With hybrid DFT (HSE06), we obtain for an O vacancy with added H and F near the interface of orthorhombic Hf0.5Zr0.5O2(100) on amorphous SiO2 (0.7 Å into the orthorhombic Hf0.5Zr0.5O2 from interface 1) (remark: one site in one model; a metastable level; this method missed its lab check) a transition level above valence band of orthorhombic Hf0.5Zr0.5O2 (+2/+1) of 5.34 eV and a transition level above valence band of orthorhombic Hf0.5Zr0.5O2 (-1/-2) of 5.15 eV.

With TASK, we obtain for a single oxygen vacancy near the interface between (100)-oriented orthorhombic Hf0.5Zr0.5O2 and the amorphous Al2O3 beneath it (0.8 Å into the orthorhombic Hf0.5Zr0.5O2 from interface 1, at a site bonded to 1 Al + 1 Hf + 1 Zr) (remark: one site in one model; the same calculation in HSE06 missed its lab check) a transition level above valence band of orthorhombic Hf0.5Zr0.5O2 (+2/+1) of 4.02 eV and a transition level above valence band of orthorhombic Hf0.5Zr0.5O2 (+1/0) of 4.27 eV.